Calculated properties

trigonal In₂ScGaN₄ [P3m1], 1:1 superlattice by PBE0 => theoretical band gap 2.68 eV
tetragonal NbW [P4/nmm], 4:4 superlattice by PBE+SOC => theoretical band gap 0.00 eV
hexagonal NbMoSe₂S₂ [P6̄m2], 4:4 superlattice by DFT (PBEsol) => theoretical band gap 0.00 eV
GeSb₂Te₄, isolated sheet by hybrid DFT (HSE06) => theoretical band gap 0.66 eV
monoclinic Zn₃Cd₃S₂Se₂Te₂ [Pc], 2:2 superlattice by hybrid DFT (HSE06) => theoretical band gap 1.57 eV
WS₂, isolated sheet by DFT (r2SCAN) => theoretical band gap 1.97 eV
orthorhombic LaThZn₄ [Pmma], 2:2 superlattice by r2SCAN+SOC => theoretical band gap 0.00 eV
InAlN2 [Pmc21] by DFT (PBEsol) => theoretical band gap 1.34 eV; vs measured: Al0.5In0.5N (alloy, wurtzite, P63mc): optical gap 2.56 eV (film, sputtered on sapphire, degenerate n-type 10^20-10^21 cm-3, Burstein-Moss shifted)
trigonal CaMg₂Sb₂ [P3̄m1] by DFT (r2SCAN) => theoretical band gap 1.18 eV
tetragonal HfScN₂ [P4/mmm], 1:1 superlattice by DFT (PBEsol) => theoretical band gap 0.00 eV
SnSSe, isolated sheet, bilayer, 180° twist, S on top of Se by DFT (LDA) => theoretical band gap 0.40 eV
tetragonal KLaTiRuO₆ [P4mm], 1:1 superlattice by hybrid DFT (HSE06) => theoretical band gap 0.00 eV